DFT results

epsilon-Sn2Au, (100) surface plane, t_film = 3.5 Å by PBEsol → γ_surf 0.60 J/m²
Pb2SeS (space group P4/mmm) by rVV10+SOC → bulk elastic modulus 51 GPa
Fe-Co-Pt compound FeCo2Pt3 (space group #12), (010) surface plane, t_film = 3.8 Å by PBE → work function Φ 5.06 eV
MoW2S5Se, Br_{S} (site 4 of 5) in a sheet, 1 out of 15 by PBE → lattice parameter along the a axis 3.222 angstrom, lattice parameter b 16.70 angstrom, distance between the outermost atomic planes 3.508 angstrom, mean dopant–neighbour distance over the 3 closest atoms 2.699 angstrom, relative change in area per atom 0.720 %
beryllium silver gallium sulfide (BeAgGaS3) (space group #2), (100) surface plane, t_film = 9.7 Å by LDA → ionization potential 5.97 eV
PbSiAs2 (space group #160), 2D sheet, number of layers: 1 by PBE+D3(BJ) → cleaving energy 0.26 J/m²
Mg3Cu2Ag3 (space group C222) by PET-OMAD-S (machine-learned potential) → arithmetic mean of the Voigt and Reuss shear moduli 29.29 GPa, E_Hill 78.49 GPa, Γ-point frequency of the computational cell's topmost phonon branch 319.3 1/cm, ΔE_mix vs. C222 Mg3Cu5 and C222 Mg3Ag5 21.86 meV atom⁻¹, isotropic Poisson ratio (VRH) 0.340, polycrystalline longitudinal sound velocity 4.209 km s⁻¹
ScCd3 (space group P63/mmc), neutral Cd interstitial, 24-atom cell by r²SCAN → maximum displacement of a host atom from its unrelaxed position 2.081 angstrom
iridium platinum silicide (IrPtSi2) (space group #11), (001) surface plane, t_film = 6.0 Å by SevenNet-0 (machine-learned potential) → γ_surf 0.75 J/m²
lithium magnesium manganese oxide (Li2MgMn3O8) (space group #166), Fe_{Mn}, 1 out of 6 by r²SCAN → total magnetic moment per cell 19 μB, highest spin moment of any atom 3.168 μB
ordered WS1.5Se0.5 (space group #8) by LDA → calculated minimum direct band gap 1.496 eV
PbCdSSe (space group #160) by PBEsol → formation energy per atom -0.52 eV per atom